Computed values

DFT-r2SCAN gives CoRuSi (P4/nmm, no. 129) a mean interband ε2 from 800 to 2500 nm of 40. DFT-r2SCAN predicts that CaRh2Al10 (Cmcm, no. 63) has a mean interband ε2 from 800 to 2500 nm of 41. DFT-r2SCAN gives CoRh2Ga8 (C2/m, no. 12) a mean interband ε2 from 800 to 2500 nm of 29. DFT-r2SCAN gives Ba2Sr3Ga5Sn (P-6m2, no. 187) a mean interband ε2 from 800 to 2500 nm of 25. DFT-r2SCAN gives Ca2PdSi3 (Fmmm, no. 69) a mean interband ε2 from 800 to 2500 nm of 17. DFT-r2SCAN gives Hf2Ru5ZnB2 (P4/mbm, no. 127) a mean interband ε2 from 800 to 2500 nm of 32. DFT-r2SCAN predicts that YPtAl3 (I4mm, no. 107) has a mean interband ε2 from 800 to 2500 nm of 36. DFT-r2SCAN gives Mn4Ir2GaSi (P-4m2, no. 115) a mean interband ε2 from 800 to 2500 nm of 25.